{"formula": "ThRhGe3", "sg": "I4mm", "xc": "r²SCAN", "computed band gap [eV]": 0.00}